Q: What does transition-state theory on optB88-vdW//r²SCAN+rVV10 give for the reaction Ru(tmm)(CO)3 → Ru(tmm)(CO)2* + CO (Ru(tmm)(CO)3 = tricarbonyl(trimethylenemethane)ruthenium) at a full inhibitor layer of HCOOH (bound by HCOOH + NH2* → CHO2* + NH3; 4.3 per nm²), less one molecule per cell, on a-Si3N4 surface bearing 4.3 NH2 groups and 4.3 NH groups per nm² (A = 1.16 nm², P = 10 Pa) (remark: not checked against measurements; an unconfirmed saddle; its edge-sharing tetrahedra may be unusually reactive; one patch of a glass that a learned potential made; the separated products may be too high; the slab has a lower form; with estimated vibrations)?
A: The log10 of the site-normalized net reaction rate in s⁻¹ at 150 °C, with competing channels neglected is -10.1, the log10 of the site-normalized net reaction rate in s⁻¹ at 250 °C, with competing channels neglected is -8.2 and the log10 of the site-normalized net reaction rate in s⁻¹ at 350 °C, with competing channels neglected is -6.9.

Q: What does transition-state theory on optB88-vdW//r²SCAN+rVV10 give for the reaction Ru(chd)(CO)3 → Ru(chd)(CO)2* + CO (Ru(chd)(CO)3 = tricarbonyl(1,3-cyclohexadiene)ruthenium) at a full inhibitor layer of butylphosphonic acid (bound by BuPO3H2 + OH* → PC4H10O3* + H2O; 3.4 per nm²) on amorphous SiO2 surface with an OH density of 4.1 nm⁻² (A = 1.45 nm², P = 10 Pa) (remark: not checked against measurements; from a constrained structure, not a true saddle; one patch of a glass that a learned potential made; the final products' energy is unknown; the slab has a lower form; with estimated vibrations)?
A: The log10 of the site-normalized net reaction rate in s⁻¹ at 150 °C, with competing channels neglected is -38.7, the log10 of the site-normalized net reaction rate in s⁻¹ at 250 °C, with competing channels neglected is -31.4 and the log10 of the site-normalized net reaction rate in s⁻¹ at 350 °C, with competing channels neglected is -26.3.

Task: estimate the transition-state theory on r²SCAN+rVV10 result for the reaction HfCp2Me2 → Hf(C5H5)2Me* + Me* (HfCp2Me2 = bis(cyclopentadienyl)dimethylhafnium) at a full inhibitor layer of trimethoxy(propyl)silane (bound by Si(nPr)(OMe)3 → SiC5H13O2* + CH2O* + ½ H2; 2.0 per nm²), less one molecule per cell, on pristine W(110) (A = 1.48 nm², P = 10 Pa) (remark: not checked against measurements; from a constrained structure, not a true saddle; the product can fall back, so it assumes a further step that takes 1 s; the reference layer relaxed to a lower form; the true top may be higher; with estimated vibrations).
Answer: log10 of the site-normalized net reaction rate in s⁻¹ at 150 °C, with competing channels neglected -8.1, log10 of the site-normalized net reaction rate in s⁻¹ at 250 °C, with competing channels neglected -6.5 and log10 of the site-normalized net reaction rate in s⁻¹ at 350 °C, with competing channels neglected -5.8

Q: What does transition-state theory on optB88-vdW//r²SCAN+rVV10 give for the reaction Ru(chd)(CO)3 → C9H7O3Ru* + H* (by C-H scission; Ru(chd)(CO)3 = tricarbonyl(1,3-cyclohexadiene)ruthenium) at a full inhibitor layer of bis(dimethylamino)dimethylsilane (bound by SiMe2(NMe2)2 → SiC6H17N2* + ½ H2; 1.9 per nm²) on bare Ru(0001) (1.57 nm² cell, gas at 10 Pa) (remark: not checked against measurements; an unconfirmed saddle; no path to this product was searched; the inhibitors move aside, over an unknown barrier; with estimated vibrations)?
A: The log10 of the site-normalized net reaction rate in s⁻¹ at 150 °C, with competing channels neglected is -9.5, the log10 of the site-normalized net reaction rate in s⁻¹ at 250 °C, with competing channels neglected is -8.5 and the log10 of the site-normalized net reaction rate in s⁻¹ at 350 °C, with competing channels neglected is -7.7.

Q: What does transition-state theory on r²SCAN+rVV10 give for the reaction O-H* + HfCp(NMe2)3 → O-Hf(C5H5)(NMe2)2* + HNMe2 (HfCp(NMe2)3 = (cyclopentadienyl)tris(dimethylamido)hafnium) at a full inhibitor layer of methanethiol (bound by MeSH + OH* → CH3S* + H2O; 3.3 per nm²), less one molecule per cell, on amorphous HfO2 with 6.7 OH per nm² (1.19 nm² cell, gas at 10 Pa) (remark: not checked against measurements; a spectator ligand has slipped on or left its metal; one patch of a glass that a learned potential made; with estimated vibrations)?
A: The log10 of the site-normalized net reaction rate in s⁻¹ at 150 °C, with competing channels neglected is 3.6, the log10 of the site-normalized net reaction rate in s⁻¹ at 250 °C, with competing channels neglected is 2.1 and the log10 of the site-normalized net reaction rate in s⁻¹ at 350 °C, with competing channels neglected is 1.0.